DFT results

At the PBE level, a neutral zinc vacancy in hexagonal La1 Pd2 Zn1 (No. 194) (32-atom cell, chemical potentials of the pure elements) (remark: doubtful: it includes the strain energy of another functional's geometry) shows an E_f of 1.52 eV. At the r2SCAN level, a neutral Si vacancy in HfTi2Si3C6 (P31m) (36-atom cell, from the pure elements) shows an E_f of 7.25 eV. According to SevenNet-l3i5 (machine-learned potential), neutral antisite aluminum on the gallium sublattice (site 1 of 3) in trigonal ordered Ga0.5Al0.5N (No. 156) (48-atom cell, chemical potentials of the pure elements) has an E_f of -1.91 eV. According to PBE, a neutral titanium vacancy in trigonal C1 Hf1 N2 Ti2 (No. 164) (24-atom cell, chemical potentials of the pure elements) (remark: doubtful: it includes the strain energy of another functional's geometry) has an E_f of 4.72 eV. According to MACE-MPA-0 (machine-learned potential), a neutral bismuth vacancy in hexagonal Bi1 C2 Ga1 Ti4 (No. 187) (32-atom cell, chemical potentials of the pure elements) has an E_f of 0.24 eV. At the PET-OMat-S (machine-learned potential) level, neutral carbon at an interstitial site in rhombohedral As1 Br1 Cr1 (No. 160) (24-atom cell, chemical potentials of the pure elements) shows an E_f of 1.50 eV. At the MACE-MPA-0 (machine-learned potential) level, a neutral scandium vacancy (site 1 of 2) in rhombohedral ordered ScIn0.5Ga0.5O3 (No. 146) (40-atom cell, chemical potentials of the pure elements) shows an E_f of 12.39 eV. According to LDA, a neutral selenium vacancy (site 2 of 3) in monoclinic ordered Zr0.5Ti0.5Se1.5Te0.5 (No. 6) (24-atom cell, chemical potentials of the pure elements) (remark: doubtful: it includes the strain energy of another functional's geometry) has an E_f of 2.17 eV.